ZnO, oxygen-site sulfur complexed with the zinc vacancy, charge 0, atom: O with 1 S at 1.76 Å and 3 Zn at 2.07 to 2.18 Å, 1.7 Å from the defect
functional: PBEsol ΔSCF on r²SCAN geometries
remark: such values missed their lab check
core-level O 1s binding-energy shift (relative to the perfect crystal): 1.23 eV

clean (001) surface of C54-TiSi2, reaction [C2H3O2]* + Hf(NMe2)4 → NMe2* + [C2H3O2]Hf(NMe2)3* (Hf(NMe2)4 = tetrakis(dimethylamido)hafnium) at a full inhibitor layer of acetic acid (bound by AcOH → C2H3O2* + H*; 3.2 per nm²), less one molecule per cell,, at a gas pressure of 10 Pa, in a 1.57 nm² simulation cell
functional: transition-state theory on rev-vdW-DF2//r²SCAN+rVV10
remark: not checked against measurements; an unconfirmed saddle; the product can fall back, so it assumes a further step that takes 1 s; the slab has a lower form; with estimated vibrations
log10 of the net rate per site in s⁻¹, ignoring competing reactions (150 °C): -8.0
log10 of the net rate per site in s⁻¹, ignoring competing reactions (250 °C): -10.0
log10 of the net rate per site in s⁻¹, ignoring competing reactions (350 °C): -11.4

In-Zn-O in the amorphous phase (In:Zn at. ratio 1:2), O atom (neighbours Zn at 1.94 Å (which has 4 O), Zn at 1.95 Å (4 O), Zn at 2.02 Å (4 O), In at 2.30 Å (4 O); 3.5 Å from the defect) at an O vacancy (charge +1; the missing O was bonded to 1 In and 3 Zn; nearest metals In at 2.2 Å, Zn at 2.4 Å, Zn at 2.5 Å, Zn at 2.6 Å and Zn at 3.3 Å)
functional: r2SCAN
remark: a learned potential made the glass; the structure isn't a minimum in HSE06; it may ionize in a larger cell; this form is never the stable one in HSE06
net s spin on the atom (in its PAW sphere): 0.007 electrons
net p spin on the atom (in its PAW sphere): 0.061 electrons

SiO2/Si(001) interface with a nearby oxygen vacancy, 0.0 Å into the Si from interface 1, total charge +1, reaction: Si-H-Si → Si-Si + H on a nearby anion
functional: HSE06 + transition-state theory with a kT/h prefactor
remark: one path at one site in one model; more than one step, with one saddle converged; not checked against measurements
log10 of the zero-point-corrected forward rate per second (at 125 °C): -4.4
log10 of the zero-point-corrected forward rate per second (at 400 °C): 2.9
log10 of the zero-point-corrected reverse rate per second (at 125 °C): -0.2
log10 of the zero-point-corrected reverse rate per second (at 400 °C): 5.4

reaction Mo(N(CH3)2)* + H* → Mo* + HN(CH3)2* on Mo/N-terminated β-Mo2N(001)
functional: r²SCAN+rVV10//rev-vdW-DF2
remark: this method puts whole depositions too far uphill
reaction energy (each species adsorbed separately): 0.71 eV

amorphous InGaZnO4 (a-InGaZnO4), In atom (bonded to 5 O; to 6 O without the defect; 2.22 Å from the defect) at an O vacancy (charge 0; the missing O was bonded to 3 In and 1 Ga; nearest metals Ga at 1.4 Å, In at 1.9 Å, In at 2.2 Å, In at 2.6 Å and Ga at 3.4 Å)
functional: LAK on r²SCAN geometries
remark: such values missed their lab check, which had only other elements; a learned potential made the glass
quadrupole coupling C_Q of ¹¹⁵In: -75 MHz

Ga-doped tetragonal (P42/nmc) ZrO2 with Ga on 6.25% of cation sites and compensating vacancies on 1.56% of O sites, 0 GPa, Zr30Ga2O63 quasirandom supercell, single configuration
functional: r²SCAN+rVV10
remark: not checked against measurements
theoretical band gap (counting any defect levels): 4.39 eV

Gd:Hf0.5Zr0.5O2 in the antipolar Pbca phase, 6.25 cation% Gd, with compensating V_O on 1.56% of O sites, 0 GPa, Hf15Zr15Gd2O63 quasirandom supercell, single configuration
functional: r²SCAN+rVV10
remark: not checked against measurements
energy relative to the polar Pca21 phase: -12.3 meV per formula unit

tetragonal BaTiO3 (No. 99), barium-site silicon
functional: r²SCAN with HSE06 band edges
remark: the perfect host is probably unstable at 0 K
zero phonon line (hole capture at charge +1): 2.78 eV
relaxation energy (hole capture at charge +1): 1.33 eV
mean phonon energy (hole capture at charge +1): 60 meV
lower bound on the Huang Rhys factor (hole capture at charge +1): 22.1
classical barrier to nonradiative capture (hole capture at charge +1): 0.39 eV
emission width at 300 K (hole capture at charge +1): 0.74 eV

β-Si3N4(0001) with 6.0 NH2/nm² and 6.0 NH/nm², band of the symmetric N-H stretch of weakly hydrogen-bonded NH2 bonded to Si (one mode per cell) at the reacting site after the step N-H* + SiMe2(NMe2)2 → N-SiMe(NMe2)2* + CH4, 1.5 nm² surface cell
functional: r²SCAN+rVV10
remark: the product may have lower forms
mean length of the stretching bonds: 1.014 Å
Cartesian force constant between the bond's two atoms (along the bond): 40.7 eV/Å²
hydrogen-bond length from H to N: 2.24 Å

adsorbed CH3C(O)O on Co(0001)
functional: RPBE//rev-vdW-DF2
remark: the same calculation in rev-vdW-DF2 missed its lab check
formation energy (against CH4(g), H2O(g) and H2(g)): 2.39 eV

C11b MoSi2(110)/N/C11b MoSi2(110) junction with 7.1 N atoms/nm², listed in order from bottom to top, close-packed rows aligned in plane
functional: PBEsol
remark: the same calculation in r2SCAN missed its lab check; an idealized interface
work of separation (at the weakest cut): 3.02 J/m²